DFT results

Task: estimate the r²SCAN result for the FeCo4Ni7 (001) surface [P-1, #2] (thickness t = 18.0 Å).
Answer: vacuum work function 4.96 eV

Task: estimate the r²SCAN result for the Sr2CaGa2Ge2 (010) surface [Immm, #71] (thickness t = 9.2 Å).
Answer: vacuum work function 3.37 eV

Task: estimate the BLYP result for the CaRuNiSi2 (100) surface [I-4m2, #119] (thickness t = 4.0 Å).
Answer: vacuum work function 3.45 eV

Q: What does BEEF-vdW give for a (100) film of LaAuGaAl2 (film thickness ca. 9 Å, Miller indices {100} in the underlying tetragonal lattice, Sn substitution at the outermost Al positions)?
A: The vacuum work function is 4.22 eV.

Task: estimate the N12 result for the LaIr2Al3 (110) surface [Cmcm, #63] (thickness t = 6.2 Å).
Answer: vacuum work function 3.12 eV

Task: estimate the rev-vdW-DF2 result for a (101) film of Ca5Ag4Zn (about 7 Å thick ({510} on the underlying cubic axes), with Li for the outermost Ag).
Answer: vacuum work function 2.88 eV

Q: What does GGA-PBEsol give for the Pt2NiAl4 (10-10) surface [R-3m, #166] (thickness t = 3.6 Å)?
A: The vacuum work function is 4.20 eV.

Task: estimate the r²SCAN result for the Ti2Co2Al (100) surface [P4/mbm, #127] (thickness t = 13.5 Å).
Answer: vacuum work function 3.71 eV

Q: What does mBEEF give for the VCr (010) surface [Cmmm, #65] (thickness t = 8.3 Å) (remark: doubtful: the cell isn't fully relaxed)?
A: The vacuum work function is 4.91 eV.

Q: What does r²SCAN give for the CrNbCN (11-20) surface [R3m, #160] (thickness t = 7.6 Å) (remark: doubtful)?
A: The vacuum work function is 4.10 eV.

Task: estimate the BEEF-vdW result for the (010) surface of VNiSi [Pnma] (3.5 Å film).
Answer: vacuum work function 4.74 eV

Task: estimate the r²SCAN result for the Sc3ZnAl3Ge2 (10-10) surface [P-62m, #189] (thickness t = 5.9 Å) (remark: doubtful).
Answer: vacuum work function 3.31 eV

Q: What does DFT-LDA give for the YTi2Co2 (100) surface [I4/mmm, #139] (thickness t = 8.2 Å)?
A: The vacuum work function is 3.27 eV.

Q: What does AM05 give for the Hf3Mn2Pd (110) surface [P4/mmm, #123] (thickness t = 9.0 Å)?
A: The vacuum work function is 3.50 eV.

Q: What does DFT-LDA give for the YSc2ZrSb2 (100) surface [I4mm, #107] (thickness t = 6.2 Å)?
A: The vacuum work function is 3.57 eV.

Q: What does PBEsol+D3(BJ) give for a sheet of Sn2Se3 [R-3m, #166] (1L)?
A: The vacuum work function is 4.92 eV.

Task: estimate the HSE result for the (100) surface of TiNi3Al4 [I4/mmm] (3.9 Å film).
Answer: vacuum work function 4.20 eV

Task: estimate the r2SCAN+D3(BJ) result for a sheet of SbP [P-1, #2] (2 ML) (remark: doubtful).
Answer: vacuum work function 4.54 eV

Q: What does TM give for the Pd5Te (100) surface [Cmmm, #65] (thickness t = 8.1 Å)?
A: The vacuum work function is 4.83 eV.

Task: estimate the r²SCAN result for the Co2B (100) surface [I4/mcm, #140] (thickness t = 7.4 Å) (remark: doubtful).
Answer: vacuum work function 4.03 eV

Task: estimate the PBEsol+SOC result for the HfTiCu (001) surface [P4/nmm, #129] (thickness t = 10.6 Å).
Answer: vacuum work function 4.11 eV

Task: estimate the HSE result for the Hf3Zn2 (101) surface [P4/mmm, #123] (thickness t = 9.5 Å).
Answer: vacuum work function 3.98 eV

Task: estimate the r2SCAN+SOC result for the Ba5AgZn4 (101) surface [P4/mmm, #123] (thickness t = 11.8 Å).
Answer: vacuum work function 2.74 eV

Task: estimate the BEEF-vdW result for the La3Cu (100) surface [Imm2, #44] (thickness t = 3.6 Å).
Answer: vacuum work function 3.05 eV

Q: What does r2SCAN+D3(BJ) give for a sheet of PdNb2Te6 [C2/m, #12] (1L)?
A: The vacuum work function is 4.82 eV.

Q: What does HSE give for the (10-10) surface of LaIrSb [P-62m] (12.9 Å film)?
A: The vacuum work function is 2.65 eV.

Task: estimate the rVV10 result for the (10-10) surface of Ti3Al [P63/mmc] (4.9 Å film).
Answer: vacuum work function 3.81 eV

Q: What does HSE give for the Ca3Pd (100) surface [Pnma, #62] (thickness t = 7.7 Å)?
A: The vacuum work function is 2.62 eV.

Task: estimate the r²SCAN result for the CrRu3 (11-20) surface [P-6m2, #187] (thickness t = 8.0 Å).
Answer: vacuum work function 4.37 eV

Task: estimate the GGA-PBEsol result for the Heusler Zr2TiAl (110) surface (thickness t = 7.2 Å).
Answer: vacuum work function 4.17 eV

Task: estimate the GGA-PBEsol result for the PdAgSn2 (11-20) surface [P-3m1, #164] (thickness t = 10.4 Å).
Answer: vacuum work function 4.51 eV

Task: estimate the HSE12s result for the BaSrPtGe (11-20) surface [R3m, #160] (thickness t = 11.0 Å).
Answer: vacuum work function 2.79 eV